Ca3Pt2Au (P4/mmm); LDA+SOC; density of states within about 0.2 eV of the Fermi energy 0.377 states/eV per atom
Ta3Zr5 (P4/mmm), on the lattice of Ta3Nb5; AM05; density of states within about 0.2 eV of the Fermi energy 1.510 states/eV per atom
Ta2GaSi (R3m); r2SCAN+rVV10; density of states within about 0.2 eV of the Fermi energy 0.620 states/eV per atom; Fermi velocity averaged over the Fermi surface 3.807 10⁵ m/s
Pd3In (Pm-3m), +0.8% uniaxial strain along [110]; PBEsol; density of states within about 0.2 eV of the Fermi energy 0.828 states/eV per atom; Fermi velocity averaged over the Fermi surface 3.504 10⁵ m/s; E_strain 0.354 meV per atom; uniaxial tensile stress (negative in compression) 0.930 GPa
HfMo2SiC4 (P3m1); TM; density of states within about 0.2 eV of the Fermi energy 0.356 states/eV per atom
FeNi4 (Immm), -1.5% biaxial strain in the (100) plane; r2SCAN; density of states within about 0.2 eV of the Fermi energy 0.919 states/eV per atom; spin polarisation near the Fermi level -68.65 %; largest local spin magnetic moment μ_spin 3.028 Bohr magnetons; E_strain 6.274 meV per atom; half-trace of the in-plane stress tensor (compression negative) -6.306 GPa
MgCu3S2Te2 (R3m); LDA; density of states within about 0.2 eV of the Fermi energy 0.560 states/eV per atom
TaVMoRu (P4mm), +1.5% biaxial strain in the (100) plane; PBEsol; density of states within about 0.2 eV of the Fermi energy 0.490 states/eV per atom; Fermi velocity averaged over the Fermi surface 3.567 10⁵ m/s; E_strain 10.18 meV per atom; half-trace of the in-plane stress tensor (compression negative) 7.197 GPa
MgPd2Ga (P6_3/mmc); HSE06; density of states within about 0.2 eV of the Fermi energy 0.305 states/eV per atom
Hf2ZrTiN4 (Pmm2); PBEsol+SOC; density of states within about 0.2 eV of the Fermi energy 0.348 states/eV per atom
SnNbS3Se (P3m1); r2SCAN+rVV10; density of states within about 0.2 eV of the Fermi energy 0.401 states/eV per atom
Lu4C2SbAs (P-6m2); PBEsol; density of states within about 0.2 eV of the Fermi energy 0.273 states/eV per atom; Hill-averaged shear modulus GH 59.19 GPa; Young's modulus E in the Hill approximation 148.6 GPa; single-crystal elastic constant C11 164.6 GPa; single-crystal elastic constant C12 67.65 GPa; single-crystal elastic constant C13 61.28 GPa
MnTlAl2 (I4/mmm); LDA (remark: not the ground state); density of states within about 0.2 eV of the Fermi energy 0.574 states/eV per atom; Fermi velocity averaged over the Fermi surface 5.090 10⁵ m/s; spin polarisation near the Fermi level -5.52 %; largest local spin magnetic moment μ_spin 3.017 Bohr magnetons
Sc2GaC (R3m); LDA; density of states within about 0.2 eV of the Fermi energy 0.576 states/eV per atom; Fermi velocity averaged over the Fermi surface 2.996 10⁵ m/s
D022 VPd3 (I4/mmm), +3% shear strain between [100] and [001]; PBEsol; density of states within about 0.2 eV of the Fermi energy 0.834 states/eV per atom; Fermi velocity averaged over the Fermi surface 2.893 10⁵ m/s; spin polarisation near the Fermi level 19.71 %; largest local spin magnetic moment μ_spin 0.326 Bohr magnetons; E_strain 5.009 meV per atom; tangential stress 3.794 GPa
Hf2TiTe6 (P-3m1), +2% biaxial strain in the (0001) plane, other dimensions held; HSE06+D3(BJ); density of states within about 0.2 eV of the Fermi energy 0.214 states/eV per atom; half-trace of the in-plane stress tensor (compression negative) 1.994 GPa
AgCuV2O4 (P-6m2); r2SCAN; density of states within about 0.2 eV of the Fermi energy 0.545 states/eV per atom; spin polarisation near the Fermi level 91.44 %; largest local spin magnetic moment μ_spin 1.342 Bohr magnetons
Pt3Al (Pm-3m), -3.6% biaxial strain in the (001) plane, other dimensions held; OFR2; density of states within about 0.2 eV of the Fermi energy 0.594 states/eV per atom; Fermi velocity averaged over the Fermi surface 4.140 10⁵ m/s; E_strain 75.42 meV per atom; half-trace of the in-plane stress tensor (compression negative) -25.49 GPa
Sn3Sb2 (P-3m1); r2SCAN; density of states within about 0.2 eV of the Fermi energy 0.465 states/eV per atom; orientationally averaged unscreened plasma frequency 6.638 eV; ab-plane unscreened plasma frequency 7.180 eV; free-carrier plasma energy in the c direction 5.391 eV; bulk resistivity × MFP, directional mean 11.94 10⁻¹⁶ Ω m²; product of resistivity and electron mean free path in the ab plane 10.49 10⁻¹⁶ Ω m²
ScMo2Si2 (P4/mbm); r2SCAN+SOC; density of states within about 0.2 eV of the Fermi energy 0.678 states/eV per atom
fluorite-type CoSi2 (Fm-3m); PBEsol; density of states within about 0.2 eV of the Fermi energy 0.343 states/eV per atom; Fermi velocity averaged over the Fermi surface 7.513 10⁵ m/s; orientationally averaged unscreened plasma frequency 6.445 eV; bulk resistivity × MFP, directional mean 9.284 10⁻¹⁶ Ω m²; vs observed: plasma energy 5.8 eV (optical)
ZrTiGe2Si2 (C2); PBEsol; density of states within about 0.2 eV of the Fermi energy 0.352 states/eV per atom; Hill-averaged shear modulus GH 96.72 GPa; Young's modulus E in the Hill approximation 233.9 GPa; orientationally averaged unscreened plasma frequency 5.170 eV; bulk resistivity × MFP, directional mean 12.87 10⁻¹⁶ Ω m²; νH 0.209
hcp Al, +1.6% uniaxial strain along [0001]; HSE06 (remark: doubtful: the k-mesh, or the interpolation on it, may be too coarse); density of states within about 0.2 eV of the Fermi energy 0.382 states/eV per atom
AlLa2Y (P4/mmm); PBEsol; density of states within about 0.2 eV of the Fermi energy 1.341 states/eV per atom; Fermi velocity averaged over the Fermi surface 2.915 10⁵ m/s; single-crystal elastic constant C11 87.87 GPa; single-crystal elastic constant C12 0.96 GPa; single-crystal elastic constant C13 36.86 GPa; single-crystal elastic constant C33 50.56 GPa
B2NAs (Pmn2_1), on the lattice of B2NP; r2SCAN; density of states within about 0.2 eV of the Fermi energy 0.033 states/eV per atom
SrPtAl (P-62m); HSE06; density of states within about 0.2 eV of the Fermi energy 0.366 states/eV per atom; Hill-averaged shear modulus GH 14.95 GPa; Young's modulus E in the Hill approximation 42.01 GPa; single-crystal elastic constant C11 77.14 GPa; single-crystal elastic constant C12 72.86 GPa; single-crystal elastic constant C13 59.73 GPa
MgPt2Al (I4/mmm), on the lattice of MgPt2In; LDA; density of states within about 0.2 eV of the Fermi energy 0.248 states/eV per atom; Fermi velocity averaged over the Fermi surface 10.02 10⁵ m/s
GaAlNAs (P2221), +2% biaxial strain in the (010) plane; PBEsol (remark: doubtful: the average over energy may be far from the value at the Fermi level itself, and can even change the other way); density of states within about 0.2 eV of the Fermi energy 0.177 states/eV per atom
Na2HgTe2 (P2_1/m), on the lattice of In2HgTe2; PBEsol; density of states within about 0.2 eV of the Fermi energy 0.611 states/eV per atom
SrPt2Hg3 (P6/mmm), +3.38% shear strain between [0001] and [11-20]; HSE06; density of states within about 0.2 eV of the Fermi energy 0.358 states/eV per atom; E_strain 2.922 meV per atom; tangential stress 1.161 GPa
Cr3Si (Pm-3n); PBEsol; density of states within about 0.2 eV of the Fermi energy 0.667 states/eV per atom
Na2CdF6 (Fm-3m); PBEsol (remark: doubtful: a missing or small moment may come from starting with too little spin, or none); density of states within about 0.2 eV of the Fermi energy 0.772 states/eV per atom